Calculated properties

chalcopyrite CdGeAs2 (I-42d) / B3LYP (remark: doubtful: the run may have ended in a false, metastable or unconverged electronic or spin state) / calculated band gap: 0.17 eV [experiment: band gap = 0.53 eV]
Au7Pb (#225) / DFT-HSE06 / volume: 18.8 Å³/atom
InGa3Al4N8 (#156), P = 3 GPa / DFT-PBEsol / hole mass (harmonic mean over directions): 0.788 m_e
LaCuF6 (R-3) / DFT-r2SCAN / largest spin moment on one atom: 1.175 μB